[DFT-PBEsol] (101)-oriented alpha-cristobalite SiO2 with 4.9 Q3 Si-OH surface sites per nm², band of the antisymmetric Si-O stretch of O bonded to two Si (one mode per cell) at the reacting site after the step O-H* + Si(nPr)Cl3 → O-SiCl3* + C3H8, 1.6 nm² cell (remark: such values missed their lab check in r2SCAN+rVV10; the product may have lower forms): ν̃_harm = 1112 cm^-1